Computed values

A surface Cu atom (bonded to 9 Cu, and to I of the adsorbate; level with the adsorbate-free surface's top heavy atom; one of 3 alike) beside reacted HI (split into I (on Cu) and H (on Cu)) on pristine Cu(111) (surface coverage 1.14 nm⁻²) was studied in r2SCAN ΔSCF on r2SCAN+rVV10 geometries (remark: its lab check passed, but had no case like this; other products may be lower), where its core-level Cu 2p3/2 binding energy (from the Fermi level, calibrated to one measured line) equals 932.70 eV, its core-level Cu 2p3/2 binding-energy shift (relative to the substrate's own line) equals -0.10 eV, its initial-state part of the Cu 2p3/2 shift (relative to the substrate's own line) equals -0.22 eV and its final-state (screening) part of the Cu 2p3/2 shift (relative to the substrate's own line) equals 0.12 eV.